[r²SCAN + SOC] tetragonal Cr2 Lu1 Si2 (I4/mmm, No. 139): anisotropy constant K = 0.48 MJ/m³, magneto-crystalline anisotropy energy E_MCA = 0.12 meV per magnetic atom
[r²SCAN] monoclinic Pd2 Pt3 Sb2 (C2/m, No. 12): atomic volume = 17.9 Å³ per atom
[r²SCAN+rVV10] monoclinic C10H8Br2CdCl2N2 (P21/c, No. 14): G = 5.6 GPa, Young's modulus = 15.1 GPa, Poisson's ratio (μ) = 0.35, ρ_calc = 2.58 g/cc, inverse volume compressibility = 15.3 GPa, universal elastic anisotropy (AU) = 3.5
[r²SCAN+rVV10 shifted to the HSE06 gap] C14H15N3 (Cc): n∞ = 1.81, ε∞ = 3.29, index of refraction n for 589 nm light = 1.87, long-wavelength birefringence = 0.097, birefringence Δn at 589 nm = 0.103, Abbe no. = 19
[r²SCAN + SOC] rhombohedral As1 La1 Sr1 Te1 (R3m, No. 160): spin-orbit split-off energy = 0.48 eV, spin splitting ΔEVB = 0.00 meV, SOC-induced conduction-band spin splitting = 0.00 meV, CB spin-splitting coefficient α = 0.18 eV Å
[r²SCAN+rVV10] TiP2S8 (P-4n2): distance between the nearest phosphorus and sulfur atoms = 1.98 angstrom, NN S–S separation = 2.03 angstrom, distance between the nearest titanium and sulfur atoms = 2.49 angstrom
[r²SCAN] La2Pt4Zn3In (P-4m2): wavelength of the reflectance dip = 480 nm, R_min at the reflectivity dip = 42 %
[r²SCAN+rVV10] CsPbAlTe3 (Cmcm): atomic volume = 38.3 Å³ per atom